| Formula | Symmetry | Functional | Range-separation parameter [Å⁻¹] |
|---|---|---|---|
| tetragonal CO2 | P4_2/mnm | a fit to the RPA's screening (on r2SCAN's bands) | 1.40 |
| tetragonal ordered Mg0.5Cd0.5SiAs2 | I-4 | a fit to the RPA's screening (on r2SCAN's bands) | 1.18 |
| orthorhombic Y3AlO6 | Cmc2_1 | a fit to the RPA's screening (on r2SCAN's bands) | 1.42 |
| monoclinic ordered Mg0.5Cd0.5Te0.75Se0.25 | C2 | a fit to the RPA's screening (on r2SCAN's bands) | 1.12 |